Computed values

gas-phase reaction Rh(MeCp)(chd) → Rh(chd) + MeCp, chd: 1,3-cyclohexadiene | CCSD(T)//PBE0-D3(BJ) (remark: not checked against measurements; a structure keeps a stray imaginary mode) | bond dissociation enthalpy at 298 K 471.4 kJ/mol
gas-phase reaction Te(iBu)Cl → TeCl + iBu | ωB97M(2)//PBE0-D3(BJ) (remark: spin-orbit coupling is treated only roughly) | bond dissociation enthalpy at 298 K 227.4 kJ/mol
gas-phase reaction Zr(OiPr)4 → Zr(OiPr)3 + OiPr | PBE0-D3(BJ) (remark: not checked against measurements) | bond dissociation enthalpy at 298 K 462.1 kJ/mol | reaction entropy at 298 K and 1 bar 197 J/(mol K)
gas-phase reaction AuMe3(NMe3) → AuMe3 + NMe3 | r2SCAN-D4//PBE0-D3(BJ) (remark: this method missed its lab check) | bond dissociation enthalpy at 298 K 114.9 kJ/mol
gas-phase reaction VCl3(NHMe) → VCl3 + NHMe | CCSD(T)//PBE0-D3(BJ) (remark: not checked against measurements; the program warned about an electronic state) | bond dissociation enthalpy at 298 K 313.1 kJ/mol
gas-phase reaction ZrF3(OH) → ZrF3 + OH | ωB97M(2)//PBE0-D3(BJ) (remark: not checked against measurements) | bond dissociation enthalpy at 298 K 538.8 kJ/mol
gas-phase reaction AsH → As + H | CCSD(T)//PBE0-D3(BJ) | bond dissociation enthalpy at 298 K 265.5 kJ/mol
gas-phase reaction BCl2(NHMe) → BCl2 + NHMe | ωB97M(2)//PBE0-D3(BJ) (remark: not checked against measurements) | bond dissociation enthalpy at 298 K 553.6 kJ/mol
the gas-phase reaction Ti(NMe2)3(OMe) → Ti(NMe2)2(OMe) + NMe2 | CCSD(T)//PBE0-D3(BJ) (remark: not checked against measurements) | bond dissociation enthalpy at 298 K 338.6 kJ/mol
gas-phase reaction Zr(iPr)(NMe2)3 → Zr(NMe2)3 + iPr | r2SCAN-D4//PBE0-D3(BJ) (remark: not checked against measurements) | bond dissociation enthalpy at 298 K 238.6 kJ/mol
gas-phase reaction NiI2 → NiI + I | r2SCAN-D4//PBE0-D3(BJ) (remark: spin-orbit coupling is treated only roughly) | bond dissociation enthalpy at 298 K 284.7 kJ/mol
gas-phase reaction TiCl4 → TiCl3 + Cl | r2SCAN-D4//PBE0-D3(BJ) | bond dissociation enthalpy at 298 K 404.5 kJ/mol